Simulation summary

Task: estimate the rev-vdW-DF2 result for CH<sub>2</sub>CCCH<sub>2</sub>CHC(ads) on Ir(211).
Answer: shortest C–Ir bond length between adsorbate and surface 1.94 Å and largest C-C bond length inside the adsorbate 1.51 Å